Q: What does PBE0-D3(BJ)//ωB97X-D3(BJ) give for a ligand-exchange intermediate for Al(C₂H₅)₃(g) + AlH₃(g) → AlH(C₂H₅)₂(g) + AlH₂(C₂H₅)(g) (in the singlet state, with the new bonds and those yet to be cleaved) (remark: not checked against measurements)?
A: The enthalpy relative to the separated reactants at 298 K is -130.6 kJ mol⁻¹.

Q: What does PBE0-D3(BJ)//ωB97X-D3(BJ) give for the product complex for the gas-phase ligand-exchange reaction TaBr₅ + Al(C₂H₅)₃ → Ta(C₂H₅)Br₄ + Al(C₂H₅)₂Br (spin-zero state) (remark: not checked against measurements)?
A: The enthalpy relative to the separated reactants at 298 K is -125.5 kJ mol⁻¹.